Calculated properties

Q: What does HISS give for V_O near the nitrided SiO₂/polar-face 4H-SiC interface (0.4 Å into the amorphous SiO2 from interface 1, the Si face, (0001), of 4H-SiC against nitrided SiO2, total charge 0, reaction: Si-Si + HCl → Si-Cl + H-Si) (remark: one path at one site in one model; may include a change elsewhere in the stack; not checked against measurements)?
A: The ΔEIS vs. neutral site + HCl(g) is 0.36 eV, the energy at the top of the minimum-energy path relative to the unreacted neutral site and isolated HCl is 1.29 eV and the final-state energy on the reaction path, measured from the unreacted neutral site and isolated HCl is -0.81 eV.